optB88-vdW//rev-vdW-DF2 run on the reaction cyclo[CH(SiCl2)CHCHCHCH]* → (Cp)* + SiCl2* on Si-terminated NiSi2(111) (remark: not checked against measurements) finished: reaction energy (each species adsorbed separately) = 0.67 eV
r²SCAN+rVV10 run on β-Si3N4(0001) terminated with 6.0 NH2 and 6.0 NH groups per nm², reaction N-Hf(NMe2)3* + NH3 + NH3 → N-Hf(NH2)(NMe2)2* + HNMe2 + NH3 (co-reactant's ligand exchange; following N-H* + Hf(NMe2)4 → N-Hf(NMe2)3* + HNMe2; the grafted Hf is bonded to one NH and one NH2 of the surface), 1.50 nm² slab cell finished: Bader charge of the reacting Hf atom at the transition state = 2.50 e
r²SCAN ΔSCF run on amorphous phase of In-Ga-Zn-O with 2:1:1 cation stoichiometry, random atom, defect-free (remark: not checked against measurements; a learned potential made the glass) finished: core-level Zn 2p binding-energy shift (relative to its element's mean in the defect-free film, mean over 14 sites) = -0.11 eV, core-level Zn 2p binding-energy shift (relative to its element's mean in the defect-free film, lowest of 14 sites) = -0.49 eV, core-level Zn 2p binding-energy shift (relative to its element's mean in the defect-free film, highest of 14 sites) = 0.45 eV, scatter (1σ) of the core-level Zn 2p binding-energy shift (over 14 sites) = 0.28 eV
B3LYP-D4/C-PCM with no outer waters run on aqueous species VO(H2O)5²⁺, doublet state, octahedral geometry finished: bond length from V to oxo = 1.573 Å, shortest bond length from V to water = 2.045 Å, longest bond length from V to water = 2.234 Å
optB88-vdW//rev-vdW-DF2 run on AlH2(dmap) adsorbed on Cu(111), dmap: 1-dimethylamino-2-propoxide (remark: the same calculation in rev-vdW-DF2 missed its lab check on binding energies; some starts fell apart, so it may be short-lived) finished: harmonic free energy of adsorption at 10 Pa (200 °C) = -0.26 eV, harmonic free energy of adsorption at 10 Pa (300 °C) = 0.01 eV, harmonic free energy of adsorption at 10 Pa (400 °C) = 0.28 eV
optB88-vdW//rev-vdW-DF2 run on reaction MoO2Cl2(g) + H2(g) → Mo(s) + O2(g) + 2 HCl(g) (remark: this method missed its lab check, putting depositions too far uphill) finished: electronic reaction energy = 5.61 eV, reaction free energy with each gas at 1 bar (200 °C) = 4.96 eV, reaction free energy with each gas at 1 bar (300 °C) = 4.82 eV, reaction free energy with each gas at 1 bar (400 °C) = 4.69 eV
ωB97M-V//PBE0-D3(BJ) run on the gas-phase reaction In(NEt2)3 → InH(NEt2)2 + EtN=CHMe (remark: not checked against measurements) finished: activation enthalpy at 298 K (one step) = 144.2 kJ/mol, Gibbs energy of activation at 298 K and 1 bar (one step) = 147 kJ/mol, Gibbs energy of activation at 500 K and 1 bar (one step) = 148 kJ/mol, Gibbs energy of activation at 700 K and 1 bar (one step) = 149 kJ/mol
scalar-relativistic r²SCAN run on free pair of neutral aluminum and scandium atoms, state: lowest found, energy reference: free atoms (remark: not checked against measurements) finished: interaction energy (1.6 Å apart) = 6.034 eV, interaction energy (1.8 Å apart) = 2.631 eV, interaction energy (2 Å apart) = 0.544 eV, interaction energy (2.2 Å apart) = -0.685 eV, interaction energy (2.4 Å apart) = -1.257 eV
transition-state theory on r²SCAN+rVV10 with PBEsol's prefactor run on single ruthenium adatom at the Ti-substituted A step (square microfacet) of Ru(0001), Ti in every third edge site (remark: this method missed its lab check on barriers; the adatom is metastable, as it's lower once it enters or rearranges the surface; the slab's magnetism may be an artefact; the added element's arrangement is assumed) finished: rate per path of hopping on the terrace (25 °C) = 1500 s⁻¹, rate per path of hopping on the terrace (100 °C) = 120000 s⁻¹, rate per path of hopping on the terrace (250 °C) = 1.6e+07 s⁻¹, rate per path of hopping on the terrace (400 °C) = 2.4e+08 s⁻¹
r²SCAN-D4//rev-vdW-DF2 run on solid Co(tBu-amd)2, molecular crystal, space group Aea2, 2 formula units per primitive cell (remark: the same calculation in rev-vdW-DF2 missed its lab check on differences between like compounds; melting and decomposition are ignored; this method overstates metal-organics' vapor pressures, on average over tenfold; a very soft mode may overstate the entropy and pressure) finished: log10 of the vapor pressure in Pa (25 °C) = 1.0, log10 of the vapor pressure in Pa (75 °C) = 3.7, log10 of the vapor pressure in Pa (125 °C) = 5.7, sublimation temperature at a vapor pressure of 1 Torr = 317 K
B2GP-PLYP-D3(BJ)//ωB97X-D3(BJ) run on the gas-phase dissociative electron attachment e⁻ + CF2ClI → CF2Cl + I⁻ (remark: not checked against measurements) finished: thermochemical threshold energy at 0 K = -0.92 eV
r2SCAN run on H interstitial in an amorphous Ga-Zn mixed oxide (Ga:Zn = 1:1 by moles of metal), E_F = E_CBM, μ = ½E(H2) (remark: a learned potential made the glass; not checked against measurements) finished: standard deviation over samples of the formation energy at the most stable site (charge +1) = 0.06 eV, standard deviation over samples of the formation energy at the most stable site (charge -1, counting only the hydride at -1) = 0.28 eV
rev-vdW-DF2 on r²SCAN+rVV10 geometries run on low-density amorphous form of SiO2, one Xe atom, lowest-energy interstitial site of one cell, centre 3.6 Å from the nearest pristine host atom, shortest contact with the host Xe···O 3.62 Å (remark: not checked against measurements; the glass is a bond-switching model) finished: solution energy (from the free gas, negative if bound) = -0.33 eV
DD-PBE0 run on chlorine interstitial (Cl_i) in low-density amorphous InGaZnO4, density 4.75 g/cc, site where it sits as a chloride ion in charge state -1, Cl bonded to In at 2.60 Å and Ga at 2.67 Å, E_F at the CBM, relative to ½Cl2 (remark: a learned potential made the glass; not checked against measurements; one site in one model; includes a lasting rearrangement of the glass) finished: formation energy (charge -1) = -2.11 eV
r2SCAN run on silicon carbide (SiC) in P6_3mc, 4H, equibiaxial tensile strain in the (10-10) plane, out-of-plane stress relaxed finished: mean in-plane true stress (at 12% biaxial strain) = 42.4 GPa, mean in-plane true stress (at 14% biaxial strain) = 45.0 GPa
transition-state theory on optB88-vdW//r²SCAN+rVV10 run on bare TiN(100) surface, reaction HfCl4 → HfCl3* + Cl* at a full inhibitor layer of bis(dimethylamino)dimethylsilane (bound by SiMe2(NMe2)2 → SiC4H12N* + C2H6N*; 1.1 per nm²), surface cell area 1.78 nm², p = 10 Pa (remark: not checked against measurements; includes a rearrangement of the surface; its electronic state is in doubt; other bonds change too; with estimated vibrations) finished: log10 of the reverse rate constant in s⁻¹ (250 °C) = 9.6
RPBE//r²SCAN+rVV10 run on otherwise Cl-covered Si(001)-2×1, reaction SiH2(g) → SiH2* (addition to dangling bonds; the Si atom bridges the two sites) at the two atoms of one dimer (bare Ge and bare Ge), 2.36 nm² cell (remark: not checked against measurements; a structure isn't fully relaxed) finished: reaction energy (from the separated reactants to the product) = -2.60 eV
r²SCAN+rVV10 run on Si(110) with one H bonded to every outermost Si atom, etch step (*Si)SiF3 + F(g) → *Si• + SiF4(g) (F• breaking the last Si-Si back bond; once the site has reacted with 2 HF), lateral cell area of 1.25 nm² (remark: not checked against measurements) finished: reaction energy (from the separated reactants to the separated products) = -5.24 eV, reaction energy (from the separated reactants to the adsorbed products, before desorption) = -5.48 eV, desorption energy of the gaseous product = 0.24 eV
ωB97M-V//ωB97X-D3(BJ) run on gas-phase reaction MoOF4 + Si(OH)2(OSiH3)2 → Mo(OSi(OH)(OSiH3)2)(OH)F4, second reactant: a molecular model of a geminal silanol; surface modeled: silica (remark: not checked against measurements) finished: reaction enthalpy at 298 K = 16.4 kJ/mol, Gibbs energy of reaction at 100 °C and 1 bar = 87.8 kJ/mol, Gibbs energy of reaction at 200 °C and 1 bar = 107.7 kJ/mol, Gibbs energy of reaction at 300 °C and 1 bar = 127.4 kJ/mol, Gibbs energy of reaction at 400 °C and 1 bar = 147.0 kJ/mol
r²SCAN-D4//ωB97X-D3(BJ) run on gaseous RuCl(NH2)⁺, quartet, cation of: amidochlororuthenium (remark: the doublet is spin-contaminated, so the true gap may differ much) finished: electronic energy of the doublet relative to the quartet = 0.38 eV
r²SCAN+rVV10 run on monoclinic ZrO2 (P21/c), epitaxially strained to the (011) plane of the polar phase at +3% biaxial strain, in its own lowest-energy orientation (remark: not checked against measurements) finished: mean static permittivity (at fixed strain) = 22.2, static permittivity normal to the film (at fixed strain, with its long axis at about 45° to the film's normal, its twofold axis in the film's plane and the normal within its obtuse angle) = 22.8, mean optical permittivity = 5.09, lowest principal static permittivity (at fixed strain) = 19.1, middle principal static permittivity (at fixed strain) = 23.7, highest principal static permittivity (at fixed strain) = 23.8
r²SCAN+rVV10 run on O_Se substitution with a neighbouring V_Se on the far side of free-standing 1L 2H-WSe2 (remark: not checked against measurements) finished: formation energy when neutral (from O2 gas and solid Se) = 0.96 eV
r²SCAN+rVV10//rev-vdW-DF2 run on splitting of CNC(CH3)NC* into co-products CH3CNC* and CN* on the (111) face of rhodium (remark: the same calculation in rev-vdW-DF2 missed its lab check; the slab's lower magnetic state isn't used) finished: activation barrier from the adsorbed reactant = 1.88 eV
optB88-vdW//rev-vdW-DF2 run on SiHI2 adsorbed on Si-terminated CoSi2(111) precovered with 4.0 (Cp) per nm², simulation cell of 1.49 nm² in the surface plane (remark: the same calculation in rev-vdW-DF2 missed its lab check on clean surfaces; the layer rearranges into a higher form than its reference, and a lower one may exist; an adsorbed state may be short-lived; the clean surface's cell may differ in width) finished: change in adsorption energy from the clean surface (positive if weaker) = 1.47 eV